Simulation summary

- struvite (NH4MgPO4·6H2O): r²SCAN+rVV10 electron density of states mass 0.51 m_e, effective density of conduction states at 300 K 9.2e+18 per cm³, distance to the next conduction band 1.14 eV, hole mass 16 m_e, hole density of states mass 16 m_e, effective density of valence states at 300 K 1.6e+21 per cm³